First-principles data

With r2SCAN+rVV10 with HSE06 band edges, we obtain for Sc₃InN(110) on ZnAs(010) (remark: this method failed a lab check: a barrier's change between two metals on one substrate) an electron barrier of 0.27 eV and a hole barrier of 0.64 eV.
Calculations on p-type transport in CsBeF₃ (space group Pnma) with HSE06+SOC (remark: The holes are so heavy that they may hop rather than move in bands, which the calculation assumes) yield a Seebeck coefficient at 600 K (doping 1e+18 per cm³) of 840 μV/K, a Seebeck coefficient at 600 K (doping 1e+19 per cm³) of 641 μV/K, a Seebeck coefficient at 600 K (doping 1e+20 per cm³) of 443 μV/K and a Seebeck coefficient at 600 K (doping 1e+21 per cm³) of 245 μV/K.
Calculations on Zr₀.₅₂Ni₀.₃₈Mg₀.₁ glass with r2SCAN (remark: a learned potential made the glass; the density missed its lab check) yield a mean coordination by solid-angle shells of 12.190 and a mean bond length by solid-angle shells of 2.939 Å.
Calculations on CaScIrO₆ (space group P3̄1c) with r2SCAN yield a field gradient Vzz (Ir) of 8.83 ×10²¹ V/m², a field gradient's asymmetry (Ir) of 0.00, a quadrupole coupling size (Ir) of 174 MHz and a highest NQR line (Ir) of 87.1 MHz.
Calculations on Y4Ga3Sn (space group Imm2) with r2SCAN yield a resistivity times mean free path along worst axis of 64.8 ×10⁻¹⁶ Ω m² and a spin polarisation of current of 0.0 %.
Calculations on the 197Au Mössbauer spectrum of PrAuBi2 (space group P4/nmm) with r2SCAN+rVV10 yield a quadrupole splitting (Au) of -0.35 mm/s, a field gradient Vzz (Au) of -3.34 ×10²¹ V/m² and a field gradient's asymmetry (Au) of 0.00.
With r2SCAN+SOC, we obtain for Ti2Co2Ni (space group Cmcm) an orbital moments (spins along a, Ni) of -0.003 μB and an orbital moments (spins along c, Ni) of 0.001 μB.
Calculations on Cr(SO₄)F (space group C2/c) with r2SCAN+U yield a vibrational free energy (600 K) of 0.0 meV/atom.
With r2SCAN, we obtain for IrAs3 (space group Im-3) (at 600 K) a frequency below which heat is carried in 100 nm grains (50%) of 75 cm-1 and a frequency below which heat is carried in 100 nm grains (90%) of 162 cm-1.
Calculations on a substitutional chlorine impurity at the oxygen site in Li₄GeO₄ (lithium orthogermanate) (space group Cmcm) (site 8f at 0 0.2 0.51, in the growth that favours it most) with r2SCAN with HSE06 band edges yield a formation energy with Fermi level at valence band top (charge +1) of -1.28 eV.
With r2SCAN, we obtain for Sr4RhBi (space group C2/c) a field gradient Vzz (Rh) of -7.29 ×10²¹ V/m², a field gradient's asymmetry (Rh) of 0.77, a field gradient Vzz (Bi) of 17.7 ×10²¹ V/m², a field gradient's asymmetry (Bi) of 0.25, a quadrupole coupling size (Bi) of 181 MHz and a highest NQR line (Bi) of 30.0 MHz.
With r2SCAN, we obtain for LaPdPtIn (space group R3m) a field gradient Vzz (Pt) of 22.8 ×10²¹ V/m² and a field gradient's asymmetry (Pt) of 0.00.
With r2SCAN+SOC, we obtain for MnPt9Zn2 (space group P4/mmm) an orbital moments (spins along c, Mn) of 0.025 μB and an orbital moments (spins along a, Mn) of 0.030 μB.
With r2SCAN, we obtain for ZrAg₂Au (space group I4̄m2) a quadrupole coupling size (Au) of 135 MHz and a highest NQR line (Au) of 67.5 MHz.
With r2SCAN, we obtain for La2IrAu3Ge4 (space group P4mm) a field gradient Vzz (Ir) of 1.23 ×10²¹ V/m², a field gradient's asymmetry (Ir) of 0.00, a quadrupole coupling size (Ir) of 24.4 MHz and a highest NQR line (Ir) of 12.2 MHz.
Calculations on a neutral gallium vacancy defect in Ba₂GaGeN (space group P2₁/m) (Ga-rich) with r2SCAN+rVV10 (remark: ends as Ge on Ga's site beside a vacancy of Ge) yield a defect formation energy of 2.09 eV.